DFT results

* a-InGaZnO4, Ga atom (bonded to 4 O; 3.91 Å from the defect) (the lower in shift of 2 such) at an O vacancy (charge 0; the missing O was bonded to 2 Ga and 1 Zn; nearest metals Ga at 1.6 Å, Ga at 1.6 Å, Zn at 2.0 Å, Zn at 3.8 Å and In at 3.8 Å): r2SCAN (remark: not checked against measurements; a learned potential made the glass; with the core hole its sign may differ) initial-state Ga 1s core-level shift (CLS) from the mean Ga binding energy in the defect-free film 0.00 eV, Ga 1s binding energy shift in the initial-state approximation, relative to the same atom without the defect 0.02 eV